DFT results

r2SCAN run on Ca8Ni3Au5 (space group Cmm2) finished: shear modulus = 24 GPa, Young's modulus = 62 GPa